Computed values

Q: What does r2SCAN+rVV10 give for I-42d CuAlSe2(110) on F-43m CuBr(110)?
A: The interface separation work (W$_{sep}$) is 0.74 J m⁻², the shortest interfacial contact distance is 2.30 Å and the interfacial dipole is 0.18 eV.

Task: estimate the r2SCAN+rVV10 result for Fm-3m Cu(100)/Fd-3m ZrW$_2$(100).
Answer: interface separation energy 3.99 J m⁻², shortest interfacial contact distance 2.45 Å and ΔΦ (Cu relative to ZrW$_2$) 0.39 eV

Task: estimate the r2SCAN+rVV10 result for the interface between Sn(100) and Mo-ended SrMoO$_3$(001).
Answer: work of interfacial separation per unit area 1.29 J m⁻², work of adhesion (capped at twice the metal surface energy) 1.19 J m⁻², angle of contact 0 ° and interface spacing 2.67 Å

Task: estimate the r2SCAN+rVV10 result for the interface between NiAl(110) and NbN(001).
Answer: work of interfacial separation per unit area 2.07 J m⁻², work of adhesion (capped at twice the metal surface energy) 2.07 J m⁻², angle of contact 88 ° and interface spacing 2.09 Å